## Al3PAs2 in I-4m2, (100) surface, 7.9 Å film
DFT-r2SCAN results
remark: doubtful: it includes the strain energy of another functional's geometry
specific surface energy: 0.91 J/m^2

## SnSiO4 in P2
SevenNet-0 (machine-learned potential) results
ΔHf: -2.07 eV/atom